## cubic Fe2Nb (space group No. 227)
r²SCAN results
E_f: -0.02 eV per atom
experiment: Fe2Nb (C14, P63/mmc): formation enthalpy = -61.4 kJ/mol, or -0.212 eV/atom

## orthorhombic NbTaBaO6 (space group No. 26)
r²SCAN results
V/N: 13.9 Å3/atom

## hexagonal sodium peroxide (space group No. 194)
r²SCAN results
static dielectric constant κ: 6.2

## hexagonal HfCs3Te3I (space group No. 173)
r²SCAN+rVV10 results
calculated band gap: 0.64 eV